Simulation summary

Q: What does r2SCAN+U give for CoSc2IrO8 in Cmmm (remark: may be too low, without LO-TO splitting)?
A: The highest phonon frequency is 815 cm-1.

Task: estimate the r2SCAN result for SrBiO5As in P-1.
Answer: highest phonon frequency 875 cm-1, highest longitudinal phonon frequency at gamma 875 cm-1, mean phonon frequency 335 cm-1, Debye temperature of the mean phonon frequency 642 K, widest phonon gap 144 cm-1 and zero point energy 62.2 meV/atom

Task: estimate the r2SCAN+U result for NaUO3 in Pnma.
Answer: highest phonon frequency 785 cm-1, mean phonon frequency 269 cm-1, Debye temperature of the mean phonon frequency 515 K, widest phonon gap 258 cm-1, zero point energy 50.0 meV/atom and isochoric specific heat at 298 K 0.343 J/(g K)

Task: estimate the r2SCAN result for Fe3Co4Al in P4/mmm.
Answer: highest phonon frequency 376 cm-1, mean phonon frequency 245 cm-1, Debye temperature of the mean phonon frequency 470 K, widest phonon gap 16 cm-1, zero point energy 45.6 meV/atom and isochoric specific heat at 298 K 0.411 J/(g K)

Task: estimate the r2SCAN result for PtPdS2 in Pmmm (remark: may be too low, without LO-TO splitting).
Answer: highest phonon frequency 445 cm-1

Q: What does r2SCAN+U+rVV10 give for ZrCoBr6 in C2/c?
A: The highest phonon frequency is 271 cm-1, the mean phonon frequency is 122 cm-1, the Debye temperature of the mean phonon frequency is 234 K, the widest phonon gap is 24 cm-1, the zero point energy is 22.7 meV/atom and the isochoric specific heat at 298 K is 0.306 J/(g K).

Task: estimate the r2SCAN result for Ti3ZrN in Pm-3m.
Answer: highest phonon frequency 523 cm-1, mean phonon frequency 254 cm-1, Debye temperature of the mean phonon frequency 487 K, widest phonon gap 193 cm-1, zero point energy 47.2 meV/atom and isochoric specific heat at 298 K 0.434 J/(g K)

Q: What does r2SCAN give for Pd7Se2 in P21/c?
A: The highest phonon frequency is 222 cm-1, the mean phonon frequency is 123 cm-1, the Debye temperature of the mean phonon frequency is 236 K, the widest phonon gap is 0 cm-1, the zero point energy is 22.9 meV/atom and the isochoric specific heat at 298 K is 0.240 J/(g K).

Task: estimate the r2SCAN result for TiNiSi-type LaPtSn in Pnma.
Answer: highest phonon frequency 176 cm-1, mean phonon frequency 100 cm-1, Debye temperature of the mean phonon frequency 192 K, widest phonon gap 10 cm-1, zero point energy 18.6 meV/atom and isochoric specific heat at 298 K 0.162 J/(g K)

Task: estimate the r2SCAN result for NaP2 in C2/m.
Answer: highest phonon frequency 504 cm-1, highest longitudinal phonon frequency at gamma 504 cm-1, mean phonon frequency 230 cm-1, Debye temperature of the mean phonon frequency 441 K, widest phonon gap 143 cm-1 and zero point energy 42.7 meV/atom

Task: estimate the r2SCAN result for NbRhBa2O6 in Fm-3m.
Answer: highest phonon frequency 774 cm-1, mean phonon frequency 321 cm-1, Debye temperature of the mean phonon frequency 615 K, widest phonon gap 57 cm-1, zero point energy 59.7 meV/atom and isochoric specific heat at 298 K 0.353 J/(g K)

Q: What does r2SCAN give for SnInCuS4 thiospinel in Imma?
A: The highest phonon frequency is 353 cm-1, the mean phonon frequency is 197 cm-1, the Debye temperature of the mean phonon frequency is 378 K, the widest phonon gap is 0 cm-1, the zero point energy is 36.6 meV/atom and the isochoric specific heat at 298 K is 0.376 J/(g K).

Q: What does r2SCAN give for elpasolite ErNaCs2F6?
A: The highest phonon frequency is 482 cm-1, the mean phonon frequency is 185 cm-1, the Debye temperature of the mean phonon frequency is 356 K, the widest phonon gap is 107 cm-1, the zero point energy is 34.5 meV/atom and the isochoric specific heat at 298 K is 0.401 J/(g K).

Task: estimate the r2SCAN+U+rVV10 result for TiI2Cl in Amm2.
Answer: highest phonon frequency 334 cm-1

Task: estimate the r2SCAN result for Bi2CrO6 in Aea2.
Answer: highest phonon frequency 993 cm-1, highest longitudinal phonon frequency at gamma 993 cm-1, mean phonon frequency 325 cm-1, Debye temperature of the mean phonon frequency 623 K, widest phonon gap 275 cm-1 and zero point energy 60.4 meV/atom

Q: What does r2SCAN+rVV10 give for Mn2VS6 in C2/m?
A: The highest phonon frequency is 398 cm-1, the mean phonon frequency is 243 cm-1, the Debye temperature of the mean phonon frequency is 465 K, the widest phonon gap is 0 cm-1, the zero point energy is 45.1 meV/atom and the isochoric specific heat at 298 K is 0.561 J/(g K).

Task: estimate the r2SCAN result for β-Li3AsO4.
Answer: highest phonon frequency 899 cm-1, highest longitudinal phonon frequency at gamma 899 cm-1, mean phonon frequency 435 cm-1, Debye temperature of the mean phonon frequency 835 K, widest phonon gap 196 cm-1 and zero point energy 80.9 meV/atom

Q: What does r2SCAN+rVV10 give for 4H-NbSe2 in P-6m2?
A: The highest phonon frequency is 301 cm-1, the mean phonon frequency is 177 cm-1, the Debye temperature of the mean phonon frequency is 339 K, the widest phonon gap is 0 cm-1, the zero point energy is 32.9 meV/atom and the isochoric specific heat at 298 K is 0.279 J/(g K).
When NbSe2 (P63/mmc) is measured, the Debye temperature is 210 K.

Task: estimate the r2SCAN result for Al4Gd4O11 in Pm.
Answer: highest phonon frequency 755 cm-1, highest longitudinal phonon frequency at gamma 742 cm-1, mean phonon frequency 376 cm-1, Debye temperature of the mean phonon frequency 722 K, widest phonon gap 23 cm-1 and zero point energy 70.0 meV/atom

Task: estimate the r2SCAN+U result for Fe2K3O4 in Fdd2.
Answer: highest phonon frequency 668 cm-1, mean phonon frequency 257 cm-1, Debye temperature of the mean phonon frequency 493 K, widest phonon gap 103 cm-1, zero point energy 47.8 meV/atom and isochoric specific heat at 298 K 0.657 J/(g K)

Q: What does r2SCAN give for AgP3O9 in C222_1?
A: The highest phonon frequency is 1209 cm-1 and the highest longitudinal phonon frequency at gamma is 1192 cm-1.

Q: What does r2SCAN give for TaLi2O3 in C2/m?
A: The highest phonon frequency is 747 cm-1, the highest longitudinal phonon frequency at gamma is 739 cm-1, the mean phonon frequency is 358 cm-1, the Debye temperature of the mean phonon frequency is 686 K, the widest phonon gap is 0 cm-1 and the zero point energy is 66.5 meV/atom.

Q: What does r2SCAN give for BiSc2MoO8 in Cmmm (remark: has imaginary modes; may be too low, without LO-TO splitting)?
A: The highest phonon frequency is 799 cm-1.

Task: estimate the r2SCAN+rVV10 result for Ag2NbF8 in C2/m (remark: has imaginary modes; may be too low, without LO-TO splitting).
Answer: highest phonon frequency 681 cm-1

Task: estimate the r2SCAN result for Mg12Nd in I4/mmm.
Answer: highest phonon frequency 356 cm-1, mean phonon frequency 178 cm-1, Debye temperature of the mean phonon frequency 342 K, widest phonon gap 0 cm-1, zero point energy 33.1 meV/atom and isochoric specific heat at 298 K 0.694 J/(g K)

Q: What does r2SCAN give for TlTaWO6 in Ima2?
A: The highest phonon frequency is 982 cm-1, the highest longitudinal phonon frequency at gamma is 982 cm-1, the mean phonon frequency is 344 cm-1, the Debye temperature of the mean phonon frequency is 660 K, the widest phonon gap is 0 cm-1 and the zero point energy is 64.0 meV/atom.

Q: What does r2SCAN+U give for Hf2CrBa3O9 in C2/m?
A: The highest phonon frequency is 801 cm-1, the highest longitudinal phonon frequency at gamma is 798 cm-1, the mean phonon frequency is 298 cm-1, the Debye temperature of the mean phonon frequency is 572 K, the widest phonon gap is 66 cm-1 and the zero point energy is 55.5 meV/atom.

Task: estimate the r2SCAN+rVV10 result for PbFCl-type PbIF.
Answer: highest phonon frequency 334 cm-1, highest longitudinal phonon frequency at gamma 334 cm-1, mean phonon frequency 111 cm-1, Debye temperature of the mean phonon frequency 214 K, widest phonon gap 39 cm-1 and zero point energy 20.7 meV/atom

Task: estimate the r2SCAN+rVV10 result for Na8UO6 in R-3 (remark: may be too low, without LO-TO splitting).
Answer: highest phonon frequency 603 cm-1

Q: What does r2SCAN give for Sn4Cu3CaO12 in Im-3?
A: The highest phonon frequency is 713 cm-1, the highest longitudinal phonon frequency at gamma is 708 cm-1, the mean phonon frequency is 350 cm-1, the Debye temperature of the mean phonon frequency is 671 K, the widest phonon gap is 30 cm-1 and the zero point energy is 65.1 meV/atom.

Task: estimate the r2SCAN+rVV10 result for Ba6TeSe5 in C2/m.
Answer: highest phonon frequency 171 cm-1, highest longitudinal phonon frequency at gamma 171 cm-1, mean phonon frequency 95 cm-1, Debye temperature of the mean phonon frequency 182 K, widest phonon gap 0 cm-1 and zero point energy 17.7 meV/atom

Task: estimate the r2SCAN result for ZrSrSi3O9 in P-6c2.
Answer: highest phonon frequency 1123 cm-1, highest longitudinal phonon frequency at gamma 1123 cm-1, mean phonon frequency 476 cm-1, Debye temperature of the mean phonon frequency 914 K, widest phonon gap 99 cm-1 and zero point energy 88.6 meV/atom